First-principles data

We ran r²SCAN+rVV10 on Co3Ni2AgIn2 (space group R3m, #160) (using the Pd3Ni2AgIn2 cell parameters) and found that its near-Fermi-level density of states (DOS, window half-width ≈ 0.2 eV) is 0.700 states/eV per atom, its spin polarization near the Fermi level is -56.57 % and its max. atomic spin moment ms is 1.921 Bohr magnetons.
We ran r²SCAN on Sc2Cr2CSi2 (space group C2/m) (at 4 GPa) and found that its near-Fermi-level density of states (DOS, window half-width ≈ 0.2 eV) is 0.333 states/eV per atom.
We ran BEEF-vdW on Ga4As3N (space group Pm-3m, #221) (remark: doubtful) and found that its near-Fermi-level density of states (DOS, window half-width ≈ 0.2 eV) is 0.566 states/eV per atom.
We ran LDA on Pd7Pb (space group Fm-3m, #225) (at p = 8 GPa) and found that its near-Fermi-level density of states (DOS, window half-width ≈ 0.2 eV) is 1.241 states/eV per atom.
We ran r²SCAN on GdGa2 (space group P6/mmm, #191) (+3% axial strain in the [1-100] direction) and found that its near-Fermi-level density of states (DOS, window half-width ≈ 0.2 eV) is 0.369 states/eV per atom, its mean magnitude of the group velocity on the Fermi surface is 6.321 10⁵ m/s, its spin polarization near the Fermi level is -7.58 %, its max. atomic spin moment ms is 6.875 Bohr magnetons, its E(ε) − E(0) is 9.678 meV per atom and its σ (uniaxial, tension positive) is 4.867 GPa.
We ran r²SCAN on Y3PSb2 (space group P-3m1, #164) (under biaxial strain of +0.75% in the (0001) plane) and found that its near-Fermi-level density of states (DOS, window half-width ≈ 0.2 eV) is 0.125 states/eV per atom, its E(ε) − E(0) is 1.212 meV per atom and its half-trace of the in-plane stress tensor (compression negative) is 0.891 GPa.
When Ti2TaFe (space group P4/mmm) is calculated with GGA-PBEsol, the near-Fermi-level density of states (DOS, window half-width ≈ 0.2 eV) is 0.829 states/eV per atom and the mean magnitude of the group velocity on the Fermi surface is 3.426 10⁵ m/s.
We ran GGA-PBEsol on In5N2Sb3 (space group Imm2, #44) (at p = 3 GPa) and found that its near-Fermi-level density of states (DOS, window half-width ≈ 0.2 eV) is 0.268 states/eV per atom.